Computed values

Q: What does LAK on r2SCAN geometries give for a Zn atom (bonded to 4 O at 1.93 to 2.13 Å) in amorphous Ga-Zn mixed oxide with a molar Ga-to-Zn ratio of 1:2 (defect-free, quenched sample 4) (remark: such values missed their lab check; a learned potential made the glass)?
A: The ⁶⁷Zn quadrupole coupling constant (C_Q) is 17.1 MHz.

Task: estimate the r2SCAN with semicore states result for a Zn atom (bonded to 5 O at 1.94 to 2.23 Å) in amorphous In-Zn mixed oxide with a molar In-to-Zn ratio of 1:1 (defect-free, quenched sample 6) (remark: such values missed their lab check; a learned potential made the glass).
Answer: ⁶⁷Zn quadrupole coupling constant (C_Q) -17.5 MHz

Q: What does LAK on r2SCAN geometries give for a Zn atom (bonded to 4 O at 1.96 to 2.03 Å) in amorphous In-Zn mixed oxide with a molar In-to-Zn ratio of 2:1 (defect-free, quenched sample 8) (remark: such values missed their lab check; a learned potential made the glass)?
A: The ⁶⁷Zn quadrupole coupling constant (C_Q) is 12.1 MHz.

Task: estimate the LAK on r2SCAN geometries result for a Zn atom (bonded to 4 O at 1.88 to 2.19 Å) in amorphous Ga-Zn mixed oxide with a molar Ga-to-Zn ratio of 5:1 (defect-free, quenched sample 8) (remark: such values missed their lab check; a learned potential made the glass).
Answer: ⁶⁷Zn quadrupole coupling constant (C_Q) 32.4 MHz

Q: What does HSE06 on r2SCAN geometries give for a Zn atom (bonded to 5 O; to 4 O without the defect; 2.64 Å from the defect) at interstitial H (charge -1; as a hydroxyl; nearest metals Zn at 2.3 Å, Zn at 2.6 Å, In at 2.7 Å, In at 2.9 Å and In at 2.9 Å) in a-In–Ga–Zn–O with cation ratio In:Ga:Zn = 5:1:6 (remark: such values missed their lab check; a learned potential made the glass; it may ionize in a larger cell; metals trap two of the electrons, and in HSE06 such forms are almost never as stable as charge +1; includes a lasting rearrangement of the glass)?
A: The ⁶⁷Zn quadrupole coupling constant (C_Q) is 10.7 MHz.

Q: What does r2SCAN with semicore states give for a Zn atom (bonded to 3 O at 1.86 to 2.02 Å) in amorphous Ga-Zn mixed oxide with a molar Ga-to-Zn ratio of 1:5 (defect-free, quenched sample 4) (remark: such values missed their lab check; a learned potential made the glass; the sign means little, as η is near 1)?
A: The ⁶⁷Zn quadrupole coupling constant (C_Q) is -42.7 MHz.

Task: estimate the HSE06 on r2SCAN geometries result for a Zn atom (with a share of the trapped electrons; neighbours O at 2.01, 2.03 and 2.04 Å; nearest metal Zn at 2.66 Å; 1.55 Å from the defect) at an O vacancy (charge 0; the missing O was bonded to 2 In and 2 Zn; nearest metals Zn at 1.6 Å, Zn at 1.7 Å, In at 2.0 Å, In at 2.3 Å and Ga at 3.3 Å) in amorphous In-Ga-Zn oxide (In:Ga:Zn = 5:1:3) (remark: such values missed their lab check; a learned potential made the glass; the structure isn't a minimum in HSE06; the sign means little, as η is near 1).
Answer: ⁶⁷Zn quadrupole coupling constant (C_Q) -11.4 MHz and electric field gradient asymmetry parameter 0.82

Q: What does r2SCAN give for a Zn atom (bonded to 4 O; 3.69 Å from the defect) at interstitial H (charge -1; as a hydroxyl; nearest metals Zn at 2.2 Å, Zn at 2.5 Å, Zn at 2.6 Å, In at 2.8 Å and In at 2.9 Å) in amorphous In-Zn oxide (In:Zn = 1:2) (remark: such values missed their lab check; a learned potential made the glass; it may ionize in a larger cell; metals trap two of the electrons, and in HSE06 such forms are almost never as stable as charge +1)?
A: The ⁶⁷Zn quadrupole coupling constant (C_Q) is 19.0 MHz and the electric field gradient asymmetry parameter is 0.46.

Q: What does r2SCAN give for a Zn atom (bonded to 4 O; to 5 O without the defect; 2.36 Å from the defect) at an O vacancy holding one H (charge -1; as H on metal; the missing O was bonded to 3 In and 1 Zn; nearest metals In at 2.0 Å, Zn at 2.4 Å, In at 2.4 Å, In at 2.5 Å and Zn at 2.9 Å) in a-In–Ga–Zn–O with cation ratio In:Ga:Zn = 2:1:3 (remark: such values missed their lab check; a learned potential made the glass; metals trap two of the electrons, and in HSE06 such forms are almost never as stable as charge +1; includes a lasting rearrangement of the glass)?
A: The ⁶⁷Zn quadrupole coupling constant (C_Q) is -27.8 MHz and the electric field gradient asymmetry parameter is 0.21.

Q: What does LAK on r2SCAN geometries give for a Zn atom (bonded to 4 O; 2.42 Å from the defect) at an O vacancy holding two H (charge 0; as two H on metals; the missing O was bonded to 2 Ga and 1 Zn; nearest metals Ga at 1.8 Å, Ga at 2.4 Å, Zn at 2.6 Å, Ga at 3.0 Å and Ga at 3.6 Å) in a-In–Ga–Zn–O with cation ratio In:Ga:Zn = 1:4:1 (remark: such values missed their lab check; a learned potential made the glass; includes a lasting rearrangement of the glass)?
A: The ⁶⁷Zn quadrupole coupling constant (C_Q) is 29.1 MHz.

Q: What does LAK on r2SCAN geometries give for a Zn atom (with a share of the trapped electrons; neighbours O at 1.91 and 1.99 Å; nearest metal Zn at 2.43 Å; 1.3 Å from the defect) at an O vacancy (charge 0; the missing O was bonded to 1 In and 3 Zn; nearest metals Zn at 1.3 Å, Zn at 1.5 Å, Zn at 2.1 Å, In at 2.6 Å and In at 3.4 Å) in amorphous In-Zn mixed oxide with a molar In-to-Zn ratio of 1:5 (remark: such values missed their lab check; a learned potential made the glass; includes a lasting rearrangement of the glass)?
A: The ⁶⁷Zn quadrupole coupling constant (C_Q) is 45.9 MHz and the electric field gradient asymmetry parameter is 0.42.

Q: What does r2SCAN give for a Zn atom (bonded to 4 O; 3.86 Å from the defect) at an O vacancy holding one H (charge -1; as H on metal; the missing O was bonded to 3 In and 1 Zn; nearest metals In at 1.9 Å, Zn at 2.2 Å, In at 2.3 Å, In at 2.5 Å and Ga at 3.2 Å) in a-In–Ga–Zn–O with cation ratio In:Ga:Zn = 4:1:1 (remark: such values missed their lab check; a learned potential made the glass; it may ionize in a larger cell; metals trap two of the electrons, and in HSE06 such forms are almost never as stable as charge +1)?
A: The ⁶⁷Zn quadrupole coupling constant (C_Q) is -27.2 MHz and the electric field gradient asymmetry parameter is 0.66.

Q: What does HSE06 on r2SCAN geometries give for a Zn atom (bonded to 4 O; 3.92 Å from the defect) at an O vacancy with one H 2.5 Å away (charge -1; as H on metal; the missing O was bonded to 1 Ga and 2 Zn; the metals nearest to the vacant site are Zn at 1.3 Å, Ga at 1.7 Å, Ga at 2.8 Å, Zn at 2.9 Å and Zn at 3.4 Å) in a-In–Ga–Zn–O with cation ratio In:Ga:Zn = 1:3:6 (remark: such values missed their lab check; a learned potential made the glass; metals trap two of the electrons, and in HSE06 such forms are almost never as stable as charge +1)?
A: The ⁶⁷Zn quadrupole coupling constant (C_Q) is -19.0 MHz.

Q: What does HSE06 on r2SCAN geometries give for a Zn atom (bonded to 4 O; 2.29 Å from the defect) at an O vacancy holding one H (charge +1; as H on metal; the missing O was bonded to 2 In and 2 Zn; nearest metals Zn at 1.5 Å, In at 2.2 Å, In at 2.3 Å, Zn at 2.3 Å and Zn at 3.4 Å) in amorphous In-Ga-Zn oxide (In:Ga:Zn = 3:1:1) (remark: such values missed their lab check; a learned potential made the glass)?
A: The ⁶⁷Zn quadrupole coupling constant (C_Q) is 24.3 MHz.

Task: estimate the LAK on r2SCAN geometries result for a Zn atom (with a share of the trapped electrons; neighbours O at 2.00, 2.01 and 2.13 Å; nearest metal Ga at 2.45 Å; 1.63 Å from the defect) at an O vacancy (charge 0; the missing O was bonded to 2 In, 1 Ga and 1 Zn; nearest metals Zn at 1.6 Å, Ga at 1.7 Å, In at 2.4 Å, In at 2.6 Å and In at 3.5 Å) in a-In–Ga–Zn–O with cation ratio In:Ga:Zn = 2:3:1 (remark: such values missed their lab check; a learned potential made the glass).
Answer: ⁶⁷Zn quadrupole coupling constant (C_Q) 22.9 MHz and electric field gradient asymmetry parameter 0.62

Q: What does LAK on r2SCAN geometries give for a Zn atom (bonded to 4 O at 1.89 to 2.14 Å) in amorphous In-Ga-Zn oxide (In:Ga:Zn = 1:1:2) (defect-free, quenched sample 8) (remark: such values missed their lab check; a learned potential made the glass)?
A: The ⁶⁷Zn quadrupole coupling constant (C_Q) is 28.0 MHz.

Q: What does LAK on r2SCAN geometries give for a Zn atom (bonded to 4 O; 3.35 Å from the defect) at interstitial H (charge -1; as a hydroxyl; nearest metals Zn at 2.3 Å, Zn at 2.7 Å, Zn at 2.7 Å, Ga at 2.8 Å and In at 2.8 Å) in amorphous In-Ga-Zn oxide (In:Ga:Zn = 1:1:4) (remark: such values missed their lab check; a learned potential made the glass; metals trap two of the electrons, and in HSE06 such forms are almost never as stable as charge +1; includes a lasting rearrangement of the glass)?
A: The ⁶⁷Zn quadrupole coupling constant (C_Q) is 26.2 MHz.

Q: What does r2SCAN give for a Zn atom (bonded to 4 O; 3.33 Å from the defect) at an O vacancy holding one H (charge +1; as H on metal; the missing O was bonded to 1 In, 1 Ga and 1 Zn; nearest metals Ga at 1.7 Å, In at 2.3 Å, Zn at 2.4 Å, In at 3.3 Å and Zn at 3.3 Å) in a-In–Ga–Zn–O with cation ratio In:Ga:Zn = 2:1:2 (remark: such values missed their lab check; a learned potential made the glass; the sign means little, as η is near 1)?
A: The ⁶⁷Zn quadrupole coupling constant (C_Q) is 10.6 MHz and the electric field gradient asymmetry parameter is 0.96.

Task: estimate the LAK on r2SCAN geometries result for a Zn atom (bonded to 4 O at 1.97 to 2.02 Å) in amorphous Ga-Zn mixed oxide with a molar Ga-to-Zn ratio of 2:1 (defect-free, quenched sample 6) (remark: such values missed their lab check; a learned potential made the glass; the sign means little, as η is near 1).
Answer: ⁶⁷Zn quadrupole coupling constant (C_Q) -5.8 MHz

Task: estimate the LAK on r2SCAN geometries result for a Zn atom (bonded to 4 O; 2.88 Å from the defect) at interstitial H (charge -1; as H on metal; nearest metals In at 1.8 Å, In at 2.8 Å, Zn at 2.9 Å, Ga at 3.2 Å and In at 3.2 Å) in a-In–Ga–Zn–O with cation ratio In:Ga:Zn = 10:1:1 (remark: such values missed their lab check; a learned potential made the glass; usually not the lowest form at this charge; includes a lasting rearrangement of the glass).
Answer: ⁶⁷Zn quadrupole coupling constant (C_Q) -27.0 MHz

Q: What does LAK on r2SCAN geometries give for a Zn atom (bonded to 4 O; 3.74 Å from the defect) at an O vacancy holding two H (charge 0; as two H on metals; the missing O was bonded to 2 In, 1 Ga and 1 Zn; nearest metals In at 2.0 Å, In at 2.2 Å, Ga at 2.3 Å, Zn at 2.8 Å and Ga at 3.3 Å) in a-In–Ga–Zn–O with cation ratio In:Ga:Zn = 3:1:2 (remark: such values missed their lab check; a learned potential made the glass; includes a lasting rearrangement of the glass)?
A: The ⁶⁷Zn quadrupole coupling constant (C_Q) is 23.4 MHz.

Q: What does r2SCAN with semicore states give for a Zn atom (bonded to 4 O at 1.87 to 2.32 Å) in amorphous In-Ga-Zn oxide (In:Ga:Zn = 2:1:1) (defect-free, quenched sample 8) (remark: such values missed their lab check; a learned potential made the glass; the sign means little, as η is near 1)?
A: The ⁶⁷Zn quadrupole coupling constant (C_Q) is 38.0 MHz.

Task: estimate the LAK on r2SCAN geometries result for a Zn atom (bonded to 3 O at 1.86 to 1.99 Å) in amorphous Ga-Zn mixed oxide with a molar Ga-to-Zn ratio of 1:1 (defect-free, quenched sample 5) (remark: such values missed their lab check; a learned potential made the glass).
Answer: ⁶⁷Zn quadrupole coupling constant (C_Q) 41.1 MHz

Task: estimate the LAK on r2SCAN geometries result for a Zn atom (neighbours O at 1.94, 2.00 and 2.00 Å; H at 1.61 Å; nearest metal Ga at 2.81 Å; 1.61 Å from the defect) at an O vacancy with one H 2.2 Å away (charge -1; as H on metal; the missing O was bonded to 1 In, 1 Ga and 1 Zn; the metals nearest to the vacant site are In at 1.6 Å, Ga at 1.7 Å, Zn at 2.5 Å, Zn at 2.7 Å and Ga at 3.7 Å) in InGaZnO4 (amorphous) (remark: such values missed their lab check; a learned potential made the glass; metals trap two of the electrons, and in HSE06 such forms are almost never as stable as charge +1).
Answer: ⁶⁷Zn quadrupole coupling constant (C_Q) 17.8 MHz and electric field gradient asymmetry parameter 0.71